orthorhombic Zn2AuGaSe4 (Amm2) by PBEsol -> formation energy from the elements -0.41 eV per atom
triclinic C12H12Cl4CuN2 (P-1) by rVV10 -> formation energy from the elements -0.26 eV per atom
orthorhombic Hf3Al5 (Pmmm) by LDA (remark: doubtful: it includes the strain energy of another functional's geometry) -> formation energy from the elements -0.41 eV per atom
tetragonal RhCo3Al4 (P4/mmm) by MACE-MPA-0 (machine-learned potential) -> formation energy from the elements -0.72 eV per atom
tetragonal CaSc2HfO6 (P4/mmm) by MACE-MPA-0+D3(BJ) (machine-learned potential) -> formation energy from the elements -3.03 eV per atom
tetragonal CsLi3S2 (P-4m2) by SevenNet-0 (machine-learned potential) -> formation energy from the elements -0.89 eV per atom
tetragonal SrMg4Ge3 (P4/mmm) by LDA (remark: doubtful: it includes the strain energy of another functional's geometry) -> formation energy from the elements -0.42 eV per atom
tetragonal CuGaSb (I4mm) by r2SCAN+SOC (remark: doubtful: it includes the strain energy of another functional's geometry) -> formation energy from the elements 0.26 eV per atom
SrIn (Pm-3m) by PBEsol -> formation energy from the elements -0.45 eV per atom
thortveitite (Sc2Si2O7) by PBEsol -> formation energy from the elements -3.21 eV per atom
rhombohedral Na5CuAs2 (R-3m) by PBEsol -> formation energy from the elements -0.34 eV per atom
V6CrGe (Pm-3) by LDA (remark: doubtful: it includes the strain energy of another functional's geometry) -> formation energy from the elements -0.20 eV per atom
monoclinic Ba3In2Ge4 (C2/m) by HSE06 (remark: doubtful: it includes the strain energy of another functional's geometry) -> formation energy from the elements -0.54 eV per atom
rhombohedral OsCl2F6 (R-3) by OFR2 (remark: doubtful: it includes the strain energy of another functional's geometry) -> formation energy from the elements -1.29 eV per atom
HfTa4Mo (Amm2) by MACE-MPA-0 (machine-learned potential) -> formation energy from the elements 0.03 eV per atom
tetragonal Cs2CAs2 (I4/mmm) by PBEsol -> formation energy from the elements 0.14 eV per atom
orthorhombic WSnS4 (Pmmn) by rev-vdW-DF2 -> formation energy from the elements -0.44 eV per atom
MnAl2Ge (P63/mmc) by RPA@r2SCAN (remark: doubtful: it includes the strain energy of another functional's geometry) -> formation energy from the elements -0.15 eV per atom
MnSn2TaO8 (Immm) by r2SCAN+rVV10 -> formation energy from the elements -2.30 eV per atom
tetragonal PtTa2O6 (P42/mnm) by WC (remark: doubtful: it includes the strain energy of another functional's geometry) -> formation energy from the elements -2.10 eV per atom
tetragonal PdPtAuZn (I4/mmm) by PBEsol -> formation energy from the elements -0.32 eV per atom
tetragonal SbPTe (P4/nmm) by HSE06+D3(BJ) -> formation energy from the elements 0.27 eV per atom
TiCuPt3Al (Amm2) by SOGGA -> formation energy from the elements -0.69 eV per atom
tetragonal Ti4FeRh (P4/mmm) by HSE06 (remark: doubtful: it includes the strain energy of another functional's geometry) -> formation energy from the elements -0.34 eV per atom
monoclinic IrPd2NiSi4 (Pm) by r2SCAN+rVV10 (remark: doubtful: it includes the strain energy of another functional's geometry) -> formation energy from the elements -0.57 eV per atom
tetragonal Pd2NiSiGe2 (P-4m2) by PBEsol -> formation energy from the elements -0.37 eV per atom
orthorhombic ZrSc2Pt3Hg3 (Amm2) by r2SCAN+D3(BJ) -> formation energy from the elements -0.76 eV per atom
tetragonal VW2 (I4/mmm) by SevenNet-0 (machine-learned potential) -> formation energy from the elements -0.21 eV per atom
monoclinic LiGeBiSe3 (Cm) by PBEsol -> formation energy from the elements -0.54 eV per atom
rhombohedral TaMoCo3Cu (R3m) by HSE06 -> formation energy from the elements 0.00 eV per atom
Ag2GeSiTe4 (Ama2) by PBEsol -> formation energy from the elements 0.05 eV per atom
cubic BaPbTaNbO6 (F-43m) by MACE-MPA-0 (machine-learned potential) -> formation energy from the elements -2.55 eV per atom